Calculated properties

According to PBEsol, the TiGe(001) surface in Pnma has a surface energy of 1.50 J m-2.